{"formula": "monoclinic HfO₂", "sg": "#14", "case": "(N_{O}–Ti_{Hf}) defect complex, charge 0, spin 1/2, on the O site with 3 Hf at a mean 2.08 Å, about C1 symmetry, nucleus: Ti with 6 O at 1.87 to 2.29 Å and 1 N at 1.95 Å, part of the defect, 1.95 Å from the atom with the most spin", "xc": "PBEsol on HSE06 geometries", "remark": "not checked against measurements; this charge is never the stable one", "C_Q(⁴⁷Ti) [MHz]": -29.6}
{"formula": "rutile (TiO₂)", "case": "Os_{Ti}, charge 0, spin 1, about D2h symmetry, nucleus: Ti with 6 O at 1.91 to 2.00 Å, 3.59 Å from the atom with the most spin, mean of 4 alike", "xc": "PBEsol on HSE06 geometries", "remark": "not checked against measurements", "C_Q(⁴⁷Ti) [MHz]": -16.4}
{"formula": "wurtzite AlN", "sg": "P63mc", "case": "Ti on Al's site next to interstitial H, charge -2, spin 1, about Cs symmetry, nucleus: Ti with 1 H at 1.76 Å and 4 N at 2.11 to 2.19 Å, part of the defect and with the most spin", "xc": "PBEsol on HSE06 geometries", "remark": "not checked against measurements", "C_Q(⁴⁷Ti) [MHz]": -34.1}
{"formula": "4H-SiC", "sg": "#186", "case": "(Mg_{Si}–Ti_{Si}) defect complex, 4H polytype, charge -1, spin 1/2, on the quasi-cubic site of Si and the quasi-cubic site of Si, about C1 symmetry, nucleus: Ti with 4 C at 1.92 to 2.03 Å, part of the defect, 4.97 Å from the atom with the most spin", "xc": "PBEsol on HSE06 geometries", "remark": "not checked against measurements", "C_Q(⁴⁷Ti) [MHz]": -18.9}
{"formula": "m-ZrO₂", "case": "(Sc_{Zr}–Ti_{Zr}) defect complex, charge 0, spin 1/2, about C1 symmetry, nucleus: Ti with 7 O at 1.81 to 2.44 Å, part of the defect, 4.21 Å from the atom with the most spin", "xc": "DFT-HSE06", "remark": "not checked against measurements; a lower, rearranged state exists", "C_Q(⁴⁷Ti) [MHz]": 20.4, "EFG asymmetry parameter η": 0.46}